ScInN2 (space group R3m) by PET-OMat-S+D3(BJ) (machine-learned potential) => elastic stiffness c44 35.49 GPa, Poisson's ratio from the Hill-averaged bulk and shear moduli 0.344, isotropic aggregate VP 6.123 km/s, S-wave velocity of the polycrystalline material 2.983 km/s, Debye temperature (elastic) 404.5 K
EuSrVO4 (space group I4mm), +2% uniaxial strain along [100] by DFT (PBEsol) (remark: doubtful) => average DOS within approximately ±0.2 eV of the Fermi level 0.798 states/eV per atom, spin polarization around the Fermi energy 91.95 %
AlBr3 (space group R-3) by vdW-DF2 => calculated electronic band gap 3.80 eV
tetragonal ZrO2, (110) in-plane biaxial strain of +3%, no out-of-plane cell relaxation by DFT (PBE) => lowest Γ-point phonon frequency excluding acoustic modes (imaginary reported as negative) 21.74 cm-1, ε∞ (isotropic average) 5.430, n∞ (orientational average) 2.330; vs experimental value: ZrO2 (tetragonal, P42/nmc): refractive index 2.05 (film, visible region, approximate); unstrained ZrO2 (tetragonal, P42/nmc): electronic permittivity 4.9 (orientation average)